## W5Mo4, film with its surfaces parallel to the (100) planes, about 9 Å thick, with tantalum in place of the outermost tungsten
BLYP results
remark: doubtful
electronic density of states near the Fermi level (within about 0.2 eV): 0.878 states/eV per atom

## Ba2Pd4GaSb3 (P-4m2), neutral Ga-on-Sb antisite (4-fold site), 30-atom cell
r2SCAN results
average outward displacement of the defect's nearest neighbors: -0.110 Å
maximum atomic displacement in the host lattice: 0.111 Å

## CdSn2Te3 (I4/mmm, no. 139), neutral Te_{Sn} center, 30-atom simulation cell, with respect to the elemental phases
rev-vdW-DF2 results
remark: doubtful: it includes the strain energy of another functional's geometry
formation enthalpy: 1.12 eV

## Zr2Pt2AlBi (I-42d, no. 122)
PBEsol results
heat of formation: -0.92 eV per atom

## ZrIn2 (I41/amd)
LDA results
theoretical energy gap: 0.00 eV

## ordered Co3Al2.5Ga1.5 (Pm, no. 6)
r2SCAN+rVV10 results
electronic density of states near the Fermi level (within about 0.4 eV): 0.667 states/eV per atom

## (11-20)-oriented KBiTe2 surface (R-3m, no. 166), d_slab = 6.8 Å
HSE12 results
remark: doubtful: it includes the strain energy of another functional's geometry
specific surface energy: 0.42 J m-2

## Ir5InGa4 (P4/mmm)
HISS results
electronic density of states near the Fermi level (within about 0.2 eV): 0.218 states/eV per atom

## TaRh2Al, film with its surfaces parallel to the (110) planes, about 10 Å thick, with indium in place of the outermost aluminum
HISS results
theoretical energy gap: 0.00 eV

## In3AlGaP5 (C2221, no. 20)
LDA results
electron band mass: 0.08 m_e

## CaMgSbI (R-3m, no. 166), freestanding sheet, 1-layer-thick film
rMS-RPBEl results
E_vac − E_VBM: 5.15 eV

## Bi2SSe2 (R3m, no. 160), freestanding sheet, 3L
TASK results
remark: doubtful
electron affinity (EA): 5.46 eV

## (10-10)-oriented Sc3PtZn3Si2 surface (P-62m, no. 189), d_slab = 16.9 Å
HSE06 results
electronic density of states near the Fermi level (within about 0.2 eV): 0.263 states/eV per atom

## β-CuSe, I_{Se} center (4-fold site), site fraction 1/18
r2SCAN results
substitution energy: 0.48 eV

## Zr2BTe (P63/mmc, no. 194)
PBEsol results
heat of formation: -0.88 eV per atom

## orthorhombic LaTiO3 (Pnma, no. 62)
r2SCAN results
electronic density of states near the Fermi level (within about 0.4 eV): 0.492 states/eV per atom

## (100)-oriented Cu2GeS3 surface (Imm2, no. 44), d_slab = 9.4 Å
MACE-MPA-0 (machine-learned potential) results
specific surface energy: 0.35 J m-2

## RbBS2, film with its surfaces parallel to the (11-20) planes, ~8 Å thick
sX-LDA results
theoretical energy gap: 3.38 eV

## HgZnS2, (100) film, about 10 Å thick (on the ordered crystal's own axes), with Se for the outermost S
r2SCAN-L results
electron affinity (EA): 4.25 eV

## CoNiInSb (P21)
MACE-MPA-0 (machine-learned potential) results
remark: without LO-TO splitting
ω_max(Γ): 195 1/cm

## HfNbN2 (Pbcm)
PBEsol results
Debye temperature ΘD from the average sound velocity: 588.9 K

## Nb3Al2C (P4132, no. 213), As_{Al} center, site fraction 1/8
PBEsol results
theoretical gap between the highest occupied and lowest unoccupied levels: 0.000 eV

## La26As13Te11Br2 (P1, no. 1), pair in the far arrangement
PBEsol results
electronic density of states near the Fermi level (within about 0.4 eV): 0.509 states/eV per atom
defect pairing energy (negative when pairing is favourable): -0.004 eV

## La8P3NS3 (R-3m, no. 166), Cl_{S} center, site fraction 1/6
PBEsol results
substitution energy: 0.53 eV

## RbSeS2 (P1, no. 1)
MGGAC results
harmonic mean of the directional hole effective masses: 1.320 m_e

## (11-20)-oriented Co3Cu2Al2 surface (R3m, no. 160), d_slab = 5.2 Å
r2SCAN results
specific surface energy: 1.60 J m-2

## ZrHf2S6 (P-31m, no. 162)
r2SCAN+D3(BJ) results
elastic tensor component C33: 38.14 GPa
elastic tensor component C44: 10.23 GPa
Poisson's ratio from the Hill-averaged bulk and shear moduli: 0.219

## HfSeH2 (R-3m, no. 166), freestanding sheet, 2L
TASK results
electron affinity (EA): 4.35 eV

## (11-20)-oriented Ra2AsI surface (R-3m, no. 166), d_slab = 7.4 Å
HSE06 results
electron affinity (EA): 2.39 eV

## HfPtPd2 (Cmcm, no. 63), neutral V_{Hf} center, 32-atom simulation cell, with respect to the elemental phases
PBEsol results
formation enthalpy: 5.17 eV

## Mg3NbCo8 (P3m1, no. 156), neutral Nb_{Co} center (site 4 of 4), periodic cell with 36 atoms
PBEsol results
electronic density of states near the Fermi level (within about 0.4 eV): 1.189 states/eV per atom
electron spin polarization in an energy window around EF: -26.59 %
cell spin magnetic moment: 17.87 μ_B
largest single-site spin moment (m_max): 1.263 μ_B

## Al2S2Te (I41md, no. 109)
HSE06 results
harmonic mean of the directional hole effective masses: 1.727 m_e